{"formula": "pristine monoclinic ZrO2(-111)", "case": "Cl atom (bonded to Mo, and to Zr of the surface; Cl-Mo 2.70 Å, Cl-surface Zr 2.56 Å) of intact adsorbed MoOCl4, adsorbed at a surface density of 0.75 × 10¹⁴ per cm²", "xc": "HSE06 ΔSCF on r2SCAN+rVV10 geometries", "remark": "its lab check passed, but had no case like this; partly dissociated, with a bond stretched by over 18%", "Cl 2p3/2 BE (vs. E_vac of the adsorbate-free surface, one-point calibration to experiment) [eV]": 203.30}